PBEsol run on LaCdPSe (R3̄m), lattice parameters set to LaCdPS values finished: bulk modulus = 75 GPa
PBEsol run on KCO₂H (Cmcm) finished: bulk modulus = 22 GPa
PET-OMat-S (machine-learned potential) run on ordered In₀.₅Al₀.₅As₀.₇₅Sb₀.₂₅ (R3m) finished: bulk modulus = 50 GPa
r2SCAN run on MgBi₂O₆ (P3̄1m) finished: bulk modulus = 110 GPa